Calculated properties

1. SiH(NMe2)3 adsorbed on bare Rh(111), coverage 1.01 per nm², reacted: split into SiC6H18N3 (on Rh) and H (on Rh), 1 Si-H bond opened: rev-vdW-DF2 (remark: the same calculation in r2SCAN+rVV10 missed its lab check; other products may be lower) reactive adsorption energy relative to the gas-phase molecule (negative = exothermic) -3.15 eV